Crystal; Method; Electron barrier from the first layer into the second [eV]; Hole barrier from the first layer into the second [eV]; Theoretical first layer's gap [eV]; Theoretical second layer's gap [eV]
junction between In0.5Ga0.5As0.9375P0.0625 and In0.25Al0.75As, coherently strained to (110)-oriented InP; HSE06 + spin-orbit coupling; 0.721; 0.309; 0.683; 1.713